First-principles data

We ran PET-OMat-S (machine-learned potential) on HfPd2Ti3 in P4mm (remark: without LO-TO splitting) and found that its maximum zone-center phonon frequency (no LO-TO splitting) is 291 1/cm.
When Hf2PtV3 in R-3m (uniaxial [0001] strain of +1.5%, laterally clamped) is calculated with PET-OMAD-S (machine-learned potential) (remark: without LO-TO splitting), the maximum zone-center phonon frequency (no LO-TO splitting) is 301 1/cm.